Simulation summary

| formula | space group | system | functional | result |
|---|---|---|---|---|
| tantalum cobalt nickel silicide Ta2Co3NiSi6 | R3m | - | r2SCAN | mass density 7.676 g/cm^3; average nearest-neighbour interatomic distance 2.314 Å; lattice parameter a 3.831 Å; lattice parameter c 39.11 Å; average Ta-site bond length (10 nearest neighbors) 2.740 Å |
| TaWCo6 | Pmm2 | - | EAM (force field) | lowest zone-centre optic mode frequency (negative when imaginary) 51.05 cm^-1 |
| fluorite TiO2 | - | - | vdW-DF-C09 | total energy with respect to the Pbcn structure 220.9 meV per atom |
| chromium vanadium zirconium nitride CrVZrN3 | P3m1 | ε_biax = +0.75% in the (0001) plane | r2SCAN | total magnetic moment per atom 0.72 Bohr magnetons per atom |